DFT results

formula, space group, theory, result
VMg2O4, No. 141, r²SCAN+U, mean Bader charge (Mg) 1.75 e; mean Bader charge (V) 2.15 e; mean Bader charge (O) -1.41 e
MgSiO3, No. 61, r2SCAN, mean Bader charge (Mg) 1.77 e; mean Bader charge (Si) 3.32 e; mean Bader charge (O) -1.70 e
C6H15Cl2N, No. 2, r²SCAN+rVV10, mean Bader charge (C) 0.13 e; mean Bader charge (H) 0.09 e; mean Bader charge (N) -1.07 e; mean Bader charge (Cl) -0.54 e
ZnAu2Cu5, No. 139, r2SCAN, mean Bader charge (Cu) 0.12 e; mean Bader charge (Au) -0.45 e; mean Bader charge (Zn) 0.29 e